DFT results

crystal  symmetry  theory  remark  result
hexagonal barium copper antimonide (Ba₆CuSb₂)  P6̄2m  DFT (r2SCAN)  -  highest magnetic moment on any atom 0.15 μ_B; saturation magnetization 0.00 T; abs(P(EF)) 0.00 %
monoclinic barium platinum oxide (Ba₃Pt₂O₇)  Cc  DFT (r2SCAN)  the magnetic order is undecided  highest magnetic moment on any atom 0.31 μ_B; saturation magnetization 0.06 T; abs(P(EF)) 99 %; energy gain of the FM state over the most stable alternative spin configuration 1 meV per magnetic atom
Mn2Fe3As4  P42/m  DFT (r2SCAN)  -  highest magnetic moment on any atom 3.18 μ_B; saturation magnetization 0.00 T; abs(P(EF)) 0.00 %; energy gain of the FM state over the most stable alternative spin configuration -42.2 meV per magnetic atom
tetragonal Fe₅Zn intermetallic  P4/mmm  DFT (r2SCAN)  -  highest magnetic moment on any atom 2.86 μ_B; saturation magnetization 2.13 T; abs(P(EF)) 45 %; energy gain of the FM state over the most stable alternative spin configuration 38 meV per magnetic atom
Zr24IrO47  P1  DFT (PBEsol)  -  highest magnetic moment on any atom 0.26 μ_B; saturation magnetization 0.00 T; energy gain of the FM state over the most stable alternative spin configuration -11 meV per magnetic atom
triclinic Nb₂₀HfGdLi₂O₃₂  P1  DFT (r2SCAN)  -  highest magnetic moment on any atom 6.86 μ_B; saturation magnetization 0.00 T; energy gain of the FM state over the most stable alternative spin configuration -3 meV per magnetic atom
hexagonal titanium tantalum nitride (TiTa₃N₄)  P6̄m2  DFT (r2SCAN)  -  highest magnetic moment on any atom 0.11 μ_B; saturation magnetization 0.09 T; abs(P(EF)) 37 %
tetragonal titanium iron silicide (TiFe₅Si₂)  P4/mmm  DFT (r2SCAN)  the magnetic order is undecided  highest magnetic moment on any atom 2.86 μ_B; saturation magnetization 0.54 T; abs(P(EF)) 75 %; energy gain of the FM state over the most stable alternative spin configuration -1 meV per magnetic atom
orthorhombic calcium yttrium germanide (Ca₅YGe₃)  Pnma  DFT (r2SCAN)  -  highest magnetic moment on any atom 0.12 μ_B; saturation magnetization 0.05 T; abs(P(EF)) 86 %
tetragonal lithium magnesium cobalt arsenide (LiMg₂CoAs₂)  P4̄m2  r²SCAN+rVV10  the magnetic order is undecided  highest magnetic moment on any atom 1.89 μ_B; saturation magnetization 0.21 T; abs(P(EF)) 100 %; energy gain of the FM state over the most stable alternative spin configuration 0.7 meV per magnetic atom
orthorhombic barium cerium oxide (BaCe₄O₆)  Cmcm  DFT (PBEsol)  the magnetic order is undecided  highest magnetic moment on any atom 0.26 μ_B; saturation magnetization 0.00 T; abs(P(EF)) 0.00 %; energy gain of the FM state over the most stable alternative spin configuration -1 meV per magnetic atom
cubic manganese ruthenium telluride (MnRuTe)  F4̄3m  DFT (r2SCAN)  -  highest magnetic moment on any atom 3.70 μ_B; saturation magnetization 0.64 T; abs(P(EF)) 60 %; energy gain of the FM state over the most stable alternative spin configuration 32 meV per magnetic atom
tetragonal NiPb intermetallic  P4/nmm  DFT (r2SCAN)  the magnetic order is undecided  highest magnetic moment on any atom 0.84 μ_B; saturation magnetization 0.18 T; abs(P(EF)) 52 %; energy gain of the FM state over the most stable alternative spin configuration 0.0 meV per magnetic atom
cubic iron cobalt gallium germanide (FeCoGaGe)  F4̄3m  DFT (r2SCAN)  -  highest magnetic moment on any atom 1.73 μ_B; saturation magnetization 0.00 T; abs(P(EF)) 0.00 %; energy gain of the FM state over the most stable alternative spin configuration -186 meV per magnetic atom
rhombohedral MnFeVSb₂P₆O₂₄  R3  r²SCAN+U  the magnetic order is undecided  highest magnetic moment on any atom 4.41 μ_B; saturation magnetization 0.05 T; energy gain of the FM state over the most stable alternative spin configuration -3 meV per magnetic atom
TiTaIr2  P4/mmm  DFT (r2SCAN)  the magnetic order is undecided  highest magnetic moment on any atom 0.26 μ_B; saturation magnetization 0.00 T; abs(P(EF)) 0.00 %; energy gain of the FM state over the most stable alternative spin configuration -3 meV per magnetic atom
monoclinic WSr₂₄Si₇O₈  Pm  r²SCAN+rVV10  -  highest magnetic moment on any atom 3.80 μ_B; saturation magnetization 0.00 T; energy gain of the FM state over the most stable alternative spin configuration -177 meV per magnetic atom
AgMn2Si2Te6  P-31c  DFT (r2SCAN)  -  highest magnetic moment on any atom 4.44 μ_B; saturation magnetization 0.35 T; abs(P(EF)) 45 %; energy gain of the FM state over the most stable alternative spin configuration 5 meV per magnetic atom
FeCo2Rh9  P-3m1  DFT (r2SCAN)  -  highest magnetic moment on any atom 3.39 μ_B; saturation magnetization 0.87 T; abs(P(EF)) 31 %; energy gain of the FM state over the most stable alternative spin configuration 50 meV per magnetic atom
rhombohedral aluminum vanadium oxide (Al₃VO₆)  R3  r²SCAN+U  -  highest magnetic moment on any atom 1.53 μ_B; saturation magnetization 0.00 T; energy gain of the FM state over the most stable alternative spin configuration -2 meV per magnetic atom
trigonal GaNi₆Te₈Br₃  P3̄m1  r²SCAN+rVV10  the magnetic order is undecided  highest magnetic moment on any atom 0.43 μ_B; saturation magnetization 0.04 T; abs(P(EF)) 37 %; energy gain of the FM state over the most stable alternative spin configuration 0.0 meV per magnetic atom
cubic CoNi₃Ga₄ intermetallic  Im3̄m  DFT (r2SCAN)  -  highest magnetic moment on any atom 1.36 μ_B; saturation magnetization 0.21 T; abs(P(EF)) 18 %; energy gain of the FM state over the most stable alternative spin configuration 10 meV per magnetic atom
orthorhombic Mn₂FeGaAl₂ intermetallic  Pmmm  DFT (r2SCAN)  -  highest magnetic moment on any atom 3.26 μ_B; saturation magnetization 0.00 T; abs(P(EF)) 0.00 %; energy gain of the FM state over the most stable alternative spin configuration -70 meV per magnetic atom
monoclinic magnesium tungsten oxide (Mg₃W₂O₁₀)  C2/c  r²SCAN+U  -  highest magnetic moment on any atom 0.81 μ_B; saturation magnetization 0.00 T; energy gain of the FM state over the most stable alternative spin configuration -1 meV per magnetic atom
V5Mn4Fe2  P4/mmm  DFT (r2SCAN)  -  highest magnetic moment on any atom 2.70 μ_B; saturation magnetization 0.34 T; abs(P(EF)) 10 %
orthorhombic copper palladium oxide (CuPdO₂)  Pmmm  DFT (r2SCAN)  -  highest magnetic moment on any atom 0.56 μ_B; saturation magnetization 0.00 T; abs(P(EF)) 0.00 %; energy gain of the FM state over the most stable alternative spin configuration -30 meV per magnetic atom
rhombohedral TaSc₆Te₇I₇  R32  r²SCAN+D4  the magnetic order is undecided  highest magnetic moment on any atom 1.10 μ_B; saturation magnetization 0.03 T; energy gain of the FM state over the most stable alternative spin configuration 0.0 meV per magnetic atom
tetragonal WSc₄Sr₂Ba₃O₁₃  P4/mmm  DFT (r2SCAN)  -  highest magnetic moment on any atom 0.73 μ_B; saturation magnetization 0.00 T; abs(P(EF)) 0.00 %; energy gain of the FM state over the most stable alternative spin configuration -91.8 meV per magnetic atom
tetragonal erbium tungsten nitride (Er₄WN₄)  I4/m  DFT (r2SCAN)  4f moments left out; the magnetic order is undecided  highest magnetic moment on any atom 0.43 μ_B; saturation magnetization 0.00 T; abs(P(EF)) 0.00 %; energy gain of the FM state over the most stable alternative spin configuration -3 meV per magnetic atom
trigonal barium niobium oxide (BaNb₈O₁₄)  P3̄m1  DFT (r2SCAN)  the magnetic order is undecided  highest magnetic moment on any atom 0.22 μ_B; saturation magnetization 0.04 T; abs(P(EF)) 21 %; energy gain of the FM state over the most stable alternative spin configuration -1 meV per magnetic atom
orthorhombic scandium cobalt arsenide (Sc₂CoAs)  Pmmn  DFT (r2SCAN)  -  highest magnetic moment on any atom 1.46 μ_B; saturation magnetization 0.00 T; abs(P(EF)) 0.00 %; energy gain of the FM state over the most stable alternative spin configuration -45 meV per magnetic atom
trigonal Cr₃C₆Sb₂Te₂  P3̄m1  DFT (r2SCAN)  the magnetic order is undecided  highest magnetic moment on any atom 3.37 μ_B; saturation magnetization 0.14 T; abs(P(EF)) 15 %; energy gain of the FM state over the most stable alternative spin configuration -162 meV per magnetic atom